At the r²SCAN level, TiNb2 (Cmcm) (-2% biaxial strain in the (100) plane) shows an average DOS within approximately ±0.2 eV of the Fermi level of 1.355 states/eV per atom, a strain-induced change in total energy of 8.653 meV/atom and an average in-plane stress (σ$_{xx}$ + σ$_{yy}$)/2 (tensile > 0) of -3.997 GPa.
According to PBEsol, Y2FeC2 (C2/m) (+1.5% biaxial strain in the (001) plane) has an average DOS within approximately ±0.2 eV of the Fermi level of 0.608 states/eV per atom, an electron spin polarization in an energy window around E$_F$ of 10.44 %, a maximum local spin moment of 0.697 Bohr magnetons, a strain-induced change in total energy of 5.126 meV/atom and an average in-plane stress (σ$_{xx}$ + σ$_{yy}$)/2 (tensile > 0) of 3.739 GPa.
According to MS-B86bl, Nb$_3$MoAl$_2$B$_2$ (P3m1) has an average DOS within approximately ±0.2 eV of the Fermi level of 0.373 states/eV per atom.
At the HISS level, BaCaIrZn$_6$ (P3m1) shows an average DOS within approximately ±0.2 eV of the Fermi level of 0.358 states/eV per atom.
At the rMS-RPBEl level, V$_5$Ga$_4$ (I4/mmm) (+2.25% biaxial strain in the (001) plane) shows an average DOS within approximately ±0.2 eV of the Fermi level of 0.500 states/eV per atom.
According to PBEsol, Fe$_5$RhPt$_2$ (P3m1) has an average DOS within approximately ±0.2 eV of the Fermi level of 1.465 states/eV per atom, an electron spin polarization in an energy window around E$_F$ of -40.43 % and a maximum local spin moment of 2.787 Bohr magnetons.
According to SCAN, HgSnSeTe (P3m1) has an average DOS within approximately ±0.2 eV of the Fermi level of 0.240 states/eV per atom.
According to HSE06, YIr$_2$B$_2$ (Fddd) has an average DOS within approximately ±0.2 eV of the Fermi level of 0.325 states/eV per atom.